DFT results

Al3Ga2As5 (Imm2); HSE06 hybrid DFT; computed lowest direct band-gap energy E_dir: 2.152 eV
Zn7S2Se2Te3 (R3m); HSE06 hybrid DFT; computed lowest direct band-gap energy E_dir: 1.275 eV; hole effective mass (harmonic mean over directions): 0.330 m_e
Ag4C2SO5 (Pm); DFT (PBEsol); atomic volume: 13.7 Å3/atom
Pb2Fe (Fmmm); DFT (PBEsol); magnetic moment: 0.00 Bohr magnetons per atom